{"formula": "AsCuNa5Sb", "sg": "R3m", "xc": "DFT (PBEsol)", "cell volume per atom [Å3/atom]": 24.2}
{"formula": "ordered Cd0.75Zn0.25S", "sg": "P-43m", "case": "under an applied pressure of 6 GPa", "xc": "B3LYP", "calculated direct band gap [eV]": 2.876}
{"formula": "CGePb2", "sg": "P3m1", "xc": "PET-MAD-S 1.6 (machine-learned potential)", "bulk modulus B [GPa]": 55}
{"formula": "Ag2Au", "sg": "I4/mmm", "xc": "EAM (force field)", "cell volume per atom [Å3/atom]": 16.9}
{"formula": "BaMg6N6Sr2", "sg": "P-31m", "xc": "DFT (r2SCAN)", "cell volume per atom [Å3/atom]": 14.8}
{"formula": "Au2InSScSe3", "sg": "P1", "xc": "DFT (r2SCAN)", "theoretical density [g cm⁻³]": 6.899, "average nearest-neighbor distance [Å]": 2.455, "lattice constant a [Å]": 4.375, "b [Å]": 6.811, "unit-cell parameter c [Å]": 7.517, "mean bond length between the Au site and its 4 nearest neighbours [Å]": 2.691}
{"formula": "Al2AsB2P3", "sg": "P3m1", "xc": "PET-OMat-S (machine-learned potential)", "second-order elastic constant C44 [GPa]": 49.24, "polycrystalline Poisson's ratio ν (Hill average)": 0.259, "theoretical Vickers hardness (Hv, empirical model) [GPa]": 8.360, "vL (polycrystal) [km/s]": 7.465, "transverse wave speed cT in a polycrystalline solid [km/s]": 4.259, "ΘD (elastic) [K]": 552.9}
{"formula": "CdSnS2", "sg": "C2/m", "case": "on the lattice of PbSnS2", "xc": "HSEsol", "calculated direct band gap [eV]": 1.264}